First-principles data

* Ta5Mo [P-3m1], V substituting for Mo, 1 in 6: hybrid DFT (HSE06) ΔE_sub 0.68 eV
* tetragonal Ti2Zr2GeSi [P4mm, tetragonal], neutral Si on the Ge site, 24-atom cell: DFT (r2SCAN) average displacement of first-nearest-neighbor atoms away from the defect site -0.020 Å, maximum host-atom displacement Δr_max 0.022 Å
* orthorhombic Ag3PTe4 [Pmn21, orthorhombic], (110) facet, 11.3 Å film: GAM electron affinity (EA) 3.98 eV
* tetragonal Ru2CaGeAs [I4mm, tetragonal]: DFT (r2SCAN) D(E) averaged from about 0.2 eV below to about 0.2 eV above E_F 0.513 states/eV per atom
* BaRh3Ge2 [P6/mmm]: hybrid DFT (HSE06) D(E) averaged from about 0.4 eV below to about 0.4 eV above E_F 0.275 states/eV per atom
* CrIrCo2 [Cmcm], (010) surface, 8.8 Å film: DFT-PBEsol (remark: doubtful) D(E) averaged from about 0.2 eV below to about 0.2 eV above E_F 1.473 states/eV per atom, spin polarization near the Fermi level 22.45 %, maximum atom-resolved spin moment 1.907 Bohr magnetons
* monoclinic AlCoLa [P21/c, monoclinic], (001) facet, 10.1 Å film: DFT (r2SCAN) work function 3.07 eV
* orthorhombic MoZrSi [Pnma, orthorhombic], substitutional Au on the Mo site, 25% Au: vdW-DF3-opt2 D(E) averaged from about 0.4 eV below to about 0.4 eV above E_F 0.555 states/eV per atom
* tetragonal Al4Co2TaTi [P4mm, tetragonal], substitutional Zr on the Ta site, 1 in 4: rev-vdW-DF2 (remark: doubtful: it includes the strain energy of another functional's geometry) ΔE_sub -0.38 eV
* Y3CTe [Cmcm]: DFT-PBEsol (remark: without LO-TO splitting) highest Γ-point phonon frequency 430 cm-1
* hexagonal Mo3WS6Te2 [P-6m2, hexagonal], substitutional Fe on the Mo site (next to 6 S), 1 in 9: rVV10 total magnetization of the cell 2.083 Bohr magnetons, maximum atom-resolved spin moment 1.315 Bohr magnetons
* orthorhombic Y2S3 [Pnma, orthorhombic], (010) facet, 5.7 Å film: r2SCAN+D3(BJ) ionization potential 5.91 eV
* orthorhombic Rh2CaB2 [Fddd, orthorhombic]: DFT-PBEsol E_form -0.61 eV per atom
* CaTaIr [P4/nmm], (100) surface, 8.9 Å film: DFT (r2SCAN) nearest-neighbor distance averaged over all atoms 2.715 Å, distance between the top and bottom atomic planes of the slab 6.648 Å, min. internuclear distance 2.425 Å
* rhombohedral MnPbMg2O6 [R3, rhombohedral]: PET-OMat-S+D3(BJ) (machine-learned potential) elastic constant C44 83.60 GPa, Hill-averaged Poisson ratio 0.269, longitudinal acoustic velocity (polycrystalline average) 6.484 km/s, transverse acoustic velocity v_T in polycrystalline form 3.647 km/s, Debye temperature from elastic wave velocities 543.1 K
* tetragonal Sr2H2BrI [P4mm, tetragonal], neutral Sr monovacancy (site 1 of 2), 24-atom cell: DFT (r2SCAN) average displacement of first-nearest-neighbor atoms away from the defect site 0.500 Å, maximum host-atom displacement Δr_max 0.511 Å
* monoclinic Mo2Ta2Se7Te [Pm, monoclinic]: MS-PBEl D(E) averaged from about 0.4 eV below to about 0.4 eV above E_F 0.554 states/eV per atom
* inverse Heusler Mn2CoGa [F-43m], (110) surface, 8.0 Å film: hybrid DFT (HSE06) magnetization M 2.25 μB per atom
* tetragonal ZnAcPO [P4/nmm, tetragonal], (100) facet, 18.3 Å film: DFT (r2SCAN) electron affinity (EA) 2.64 eV
* Y3Au2Al3 [P-62m]: DFT (r2SCAN) D(E) averaged from about 0.4 eV below to about 0.4 eV above E_F 0.567 states/eV per atom
* trigonal SnIr [P-3m1, trigonal], substitutional Be on the Ir site, 1 in 18: DFT (r2SCAN) unit-cell parameter a 4.028 Å, c-axis length 5.530 Å, mean dopant-site bond length (CN = 8) 2.703 Å, change in average atomic volume 0.035 %
* tetragonal NbTiPb2O6 [P4/mmm, tetragonal], substitutional Sb on the Pb site, 1 in 8: r2SCAN+SOC ΔE_sub 1.76 eV
* orthorhombic Ni2MgO4 [Cmcm, orthorhombic], substitutional Co on the Ni site, 1 in 12: hybrid DFT (HSE06) (remark: doubtful: it includes the strain energy of another functional's geometry) ΔE_sub -0.93 eV
* 3R beta-CuCNS [R3m, rhombohedral], substitutional Ge on the N site, 1 in 13: hybrid DFT (HSE06) calculated width of the largest electronic gap close to E_F 1.743 eV, total magnetization of the cell 1 Bohr magnetons, maximum atom-resolved spin moment 0.165 Bohr magnetons; vs expt.: CuCNS (β, R3m): optical gap = 3.6 eV (p-type, absorption edge at 345 nm, diffuse reflectance)
* AgGaP2Se4S2 [C2]: MACE-MPA-0+D3(BJ) (machine-learned potential) K_0 30 GPa
* orthorhombic Au2TlRbI4 [I222, orthorhombic]: HISS+SOC calculated direct band gap 3.404 eV
* L12 Al3Ti [Pm-3m, cubic], substitutional Si on the Al site, 1 in 48: DFT (LDA) D(E) averaged from about 0.4 eV below to about 0.4 eV above E_F 0.554 states/eV per atom
* tetragonal Cu2BeBr4 [I-42m, tetragonal], substitutional Te on the Br site, 1 in 20: DD-PBE0 calculated width of the largest electronic gap close to E_F 2.180 eV, calculated HOMO-LUMO gap 1.854 eV, total magnetization of the cell 1 Bohr magnetons, maximum atom-resolved spin moment 0.297 Bohr magnetons
* trigonal SnRhLa [P31m, trigonal], substitutional Bi on the Sn site, 1 in 9: HISS D(E) averaged from about 0.4 eV below to about 0.4 eV above E_F 0.477 states/eV per atom
* monoclinic Sc4CN [C2/m, monoclinic], (010) facet, 8.1 Å film: DFT (r2SCAN) work function 3.10 eV
* monoclinic BiSb2GaSe6 [Cm, monoclinic], two-dimensional (2D) nanosheet, 2 layers: HSEsol+SOC (remark: doubtful) electron affinity (EA) 5.12 eV
* rhombohedral AlV3Nb2 [R-3m, rhombohedral], neutral Al on the Nb site, 24-atom cell: DFT-PBEsol D(E) averaged from about 0.4 eV below to about 0.4 eV above E_F 1.012 states/eV per atom